Simulation summary

crystal & symmetry & system & method & remark & highest zone-center phonon frequency [cm⁻¹] \\
\hline
In$_{4}$N$_{2}$PAs & No. 82 & -1.5% (001) biaxial strain & PET-OMAD-S (machine-learned potential) & without LO-TO splitting & 515 \\
CdPbGeO$_{4}$ & No. 26 & -0.8% (100) biaxial strain & GGA-PBEsol & without LO-TO splitting & 503 \\
nickel disilicide (NiSi$_{2}$) & No. 225 & - & GGA-PBEsol & without LO-TO splitting & 330 \\
AgCuHgSnS4 & I-4 & +0.5% biaxial strain in the (100) plane & r²SCAN & without LO-TO splitting & 333 \\
YGeTe & No. 129 & - & PET-MAD-S 1.6 (machine-learned potential) & without LO-TO splitting & 171 \\
Ca2LaBiO6 & C2/m & - & MACE-MPA-0 (machine-learned potential) & without LO-TO splitting & 618 \\
NiCoSe$_{2}$ & No. 166 & - & GGA-PBEsol & without LO-TO splitting & 319 \\
CuGa$_{3}$P$_{2}$Te$_{2}$ & No. 115 & in the unit cell of CuGa$_{3}$P$_{2}$Se$_{2}$ & HSE & without LO-TO splitting & 397 \\